Computed values

compound; symmetry; system; functional; remark; result
intermetallic Mg5Zn4Al4(101) slab; No. 87; 7.6-Å-thick slab; PBEsol; doubtful; electronic density of states near the Fermi level (within about 0.2 eV) 0.420 states/eV per atom
intermetallic Ta5W4Cu; No. 123; -; SOGGA; -; electronic density of states near the Fermi level (within about 0.2 eV) 0.823 states/eV per atom
intermetallic Mg4AgCu(100) slab; No. 97; 9.7-Å-thick slab; r2SCAN; doubtful; electronic density of states near the Fermi level (within about 0.2 eV) 0.386 states/eV per atom
Ti2NbMoC4 (titanium niobium molybdenum carbide); No. 166; (11-20) facet, 4.6-Å-thick slab; LDA; -; electronic density of states near the Fermi level (within about 0.2 eV) 0.549 states/eV per atom
intermetallic LaRhPdGa2(100) slab; No. 129; 4.3-Å-thick slab; r2SCAN+SOC; -; electronic density of states near the Fermi level (within about 0.2 eV) 0.411 states/eV per atom
intermetallic MgLaPt(100) slab; No. 129; 8.4-Å-thick slab; PBEsol; -; electronic density of states near the Fermi level (within about 0.2 eV) 0.690 states/eV per atom
LuFe4Ge2 (lutetium iron germanide); No. 136; (100) facet, 7.0-Å-thick slab; PBEsol; -; "electronic density of states near the Fermi level (within about 0.2 eV) 0.898 states/eV per atom; spin polarization ratio near the Fermi energy -14.84 %; maximum spin magnetic moment on a single atom 2.030 μ_B"
TaNbSi (tantalum niobium silicide); No. 69; -; optB88-vdW; -; electronic density of states near the Fermi level (within about 0.2 eV) 0.634 states/eV per atom
La2Cu2GeSn(11-20) slab; No. 187; 6.6-Å-thick slab; LDA; -; electronic density of states near the Fermi level (within about 0.2 eV) 0.872 states/eV per atom
intermetallic MoRh3Zn2(110) slab; No. 123; 6.0-Å-thick slab; r2SCAN; -; electronic density of states near the Fermi level (within about 0.2 eV) 0.796 states/eV per atom
intermetallic Pt5Ni; No. 189; -; r2SCAN; -; "electronic density of states near the Fermi level (within about 0.2 eV) 1.193 states/eV per atom; spin polarization ratio near the Fermi energy -36.96 %; maximum spin magnetic moment on a single atom 1.108 μ_B"
MgV2Se4 (magnesium vanadium selenide); No. 12; (010) facet, 5.1-Å-thick slab; r2SCAN; -; "electronic density of states near the Fermi level (within about 0.2 eV) 0.108 states/eV per atom; spin polarization ratio near the Fermi energy -58.77 %; maximum spin magnetic moment on a single atom 2.102 μ_B"
NdCoGe2 (neodymium cobalt germanide); No. 63; -; HISS; -; "electronic density of states near the Fermi level (within about 0.2 eV) 0.256 states/eV per atom; spin polarization ratio near the Fermi energy 21.66 %; maximum spin magnetic moment on a single atom 3.019 μ_B"
CoCu3Al; I4mm; (110) surface, 7.5 Å film; LDA; -; "electronic density of states near the Fermi level (within about 0.2 eV) 0.824 states/eV per atom; spin polarization ratio near the Fermi energy -49.25 %; maximum spin magnetic moment on a single atom 1.626 μ_B"
Hf2Ti2VSe10 (hafnium titanium vanadium selenide); No. 12; freestanding sheet, layer count 1; r2SCAN+D3(BJ); -; "electronic density of states near the Fermi level (within about 0.2 eV) 0.253 states/eV per atom; spin polarization ratio near the Fermi energy 62.54 %; maximum spin magnetic moment on a single atom 1.448 μ_B"
Zr2WSi2 (zirconium tungsten silicide); No. 127; -; MS-PBEl; -; electronic density of states near the Fermi level (within about 0.2 eV) 0.319 states/eV per atom
intermetallic SrRh2Zn; -; (11-20)-oriented film, with a thickness of about 11 Å, orientation given in the ordered crystal's own axes; vdW-DF3-opt1; -; electronic density of states near the Fermi level (within about 0.2 eV) 0.928 states/eV per atom
BaRu2O6; P-31m; (11-20) surface, 7.9 Å film; PBEsol; -; electronic density of states near the Fermi level (within about 0.2 eV) 0.468 states/eV per atom
intermetallic MgCu5(100) slab; No. 12; 7.8-Å-thick slab; SG4; -; electronic density of states near the Fermi level (within about 0.2 eV) 0.319 states/eV per atom
Zr6CuTe2 (zirconium copper telluride); No. 189; (10-10) facet, 6.6-Å-thick slab; r2SCAN+SOC; -; electronic density of states near the Fermi level (within about 0.2 eV) 1.347 states/eV per atom
BaPt4Si4; -; (100) film, about 13 Å thick (on the ordered crystal's own axes), with Pd for the outermost Pt; PBEsol; -; electronic density of states near the Fermi level (within about 0.2 eV) 0.339 states/eV per atom
ZrRhCuIn; -; (110) film, about 9 Å thick; LDA; -; electronic density of states near the Fermi level (within about 0.2 eV) 0.697 states/eV per atom
intermetallic NbW2Mo4(100) slab; No. 69; 7.9-Å-thick slab; vdW-DF-cx; -; electronic density of states near the Fermi level (within about 0.2 eV) 0.908 states/eV per atom
Ba2SrSn2Sb4 (barium strontium tin antimonide); No. 12; -; SG4; -; electronic density of states near the Fermi level (within about 0.2 eV) 0.282 states/eV per atom